Simulation summary

r²SCAN predicts that Ru3Si2B2 (Cmmm) has an electronic DOS in a window of about ±0.2 eV centered on the Fermi energy of 0.287 states/eV per atom. PBEsol+D3(BJ) gives CaLaGa4 (F-43m) an electronic DOS in a window of about ±0.2 eV centered on the Fermi energy of 0.564 states/eV per atom. GGA-PBEsol gives VPd6In (P4/mmm) an electronic DOS in a window of about ±0.2 eV centered on the Fermi energy of 0.548 states/eV per atom, a spin polarisation near the Fermi level of 24.47 %, an isotropic shear modulus μ (Hill approximation) of 81.32 GPa, a Hill-averaged Young's modulus of 214.0 GPa, a C11 of 271.7 GPa and a C12 of 159.7 GPa. r2SCAN-L gives Sc2Ba2P2O (I4/mmm) an electronic DOS in a window of about ±0.2 eV centered on the Fermi energy of 0.590 states/eV per atom. r2SCAN+rVV10 predicts that BaBiF6 (R-3m) has an electronic DOS in a window of about ±0.2 eV centered on the Fermi energy of 0.454 states/eV per atom. GGA-PBEsol predicts that Cu5Zn4In (P4/mmm) (+1.6% uniaxial strain along [110], other dimensions held) has an electronic DOS in a window of about ±0.2 eV centered on the Fermi energy of 0.234 states/eV per atom, an E_strained − E_unstrained of 2.288 meV/atom and a uniaxial tensile stress (negative in compression) of 3.330 GPa. DFT-LDA predicts that NbHf2Se3Te3 (P3m1) ((0001) plane strained biaxially by -2%) has an electronic DOS in a window of about ±0.2 eV centered on the Fermi energy of 0.456 states/eV per atom. DFT-LDA gives SnCd3SeTe3 (R3m) (with the lattice vectors of Mg3SnSeTe3) an electronic DOS in a window of about ±0.2 eV centered on the Fermi energy of 0.180 states/eV per atom. r²SCAN gives ZnP2 (R3m) ((11-20) plane strained biaxially by +1%) an electronic DOS in a window of about ±0.2 eV centered on the Fermi energy of 0.309 states/eV per atom, an average vF of 9.663 10⁵ m/s, an E_strained − E_unstrained of 1.467 meV/atom and a mean in-plane stress σ∥ (positive = tensile) of 1.548 GPa. vdW-DF2 predicts that Hg4Zn2La3 (C2/m) (with the lattice vectors of La3Zn2In4) has an electronic DOS in a window of about ±0.2 eV centered on the Fermi energy of 1.002 states/eV per atom. r²SCAN predicts that Ru3Ge (Fm-3m) (with the lattice vectors of Co3Ge) has an electronic DOS in a window of about ±0.2 eV centered on the Fermi energy of 1.173 states/eV per atom and an average vF of 2.391 10⁵ m/s. GGA-PBEsol gives Pb2Fe5Ge (I4/mmm) an electronic DOS in a window of about ±0.2 eV centered on the Fermi energy of 1.107 states/eV per atom, a spin polarisation near the Fermi level of -53.96 % and a maximum spin magnetic moment on a single atom of 2.564 Bohr magnetons.